* a free-standing (110) film of 5 cation layers cut from cubic (Fm-3m) ZrO2, bare, held to its symmetry: r²SCAN+rVV10 (remark: this method missed its lab check; keeps its phase only while its symmetry is held) interlayer relaxation between cation layers 1 and 2 relative to the bulk (numbered from the surface, averaged over both faces) -19.3 %, interlayer relaxation between cation layers 2 and 3 relative to the bulk (numbered from the surface, averaged over both faces) 7.7 %
* polar orthorhombic (Pca21) Hf0.25Zr0.75O2 with Sc on 6.25% of the cation sites and compensating vacancies on 1.56% of the O sites, stress-free, one quasi-random Zr23Hf7Sc2O63 cell: LDA (remark: not checked against measurements) BH 225 GPa, Hill average of the shear modulus, μH 105 GPa
* SiClI₃* dissociation to SiClI₂* + I* over the hexagonal MoSi₂(101̄1) surface with Si termination: harmonic transition-state theory on r²SCAN+rVV10//rev-vdW-DF2 (remark: the same calculation in rev-vdW-DF2 missed its lab check on barriers; the surface itself rearranges; the saddle has no imaginary mode on a rigid slab) log10 of the backward rate constant in site⁻¹ s⁻¹ at 300 °C and unit coverages -4.5
* gaseous Y(allyl)3: PBE0-D3(BJ) smallest Y-C interatomic distance, central atom to ligand 2.495 Å, maximum centre–ligand Y–C bond distance 2.597 Å, intrinsic atomic orbital charge on the central Y 1.27 e, q(Y) of the central atom from Bader analysis 1.93 e
* baddeleyite-type HfO₂, N substitutional on O paired with a Si substitutional on Hf, in its lowest form at each charge: HSE06 (remark: the supercell may bias an open shell's anisotropy; not checked against measurements) linear strain dependence of the formation energy under in-plane biaxial tension on (001), defect charge +2, Fermi level pinned at the valence band edge 49 meV/%, strain coefficient of the formation energy for uniaxial stress along [100], tension positive, charge state q = +2, EF = VBM 64 meV/%
* gas-phase reaction Si(GeH3)F3 → SiF3 + GeH3: PBE0-D3(BJ) length of the Si-Ge bond to the dissociating ligand before dissociation 2.355 Å, overall Wiberg-Mayer bond order between the leaving ligand and the rest of the complex 0.91, relaxed force constant of the breaking bond 173 N/m, Q_Bader(L), L = leaving ligand, reactant geometry 0.07 e, bond snapping energy (electronic, unrelaxed fragments) 331 kJ mol⁻¹
* gas-phase reaction SnH2Cl2 → SnHCl2 + H: ωB97M(2)//PBE0-D3(BJ) bond dissociation energy at 298 K (as an enthalpy) 304.3 kJ mol⁻¹
* AlCl3 adsorbed on bare θ-TaN(0001), ending in Ta, coverage 1.12 per nm², intact: r²SCAN+rVV10 (remark: the surface is metastable, as it has a lower form; at best metastable, as a reacted form is lower in r2SCAN+rVV10) net Bader charge of the adsorbate -0.84 e, change in work function on adsorption (ΔΦ) -0.35 eV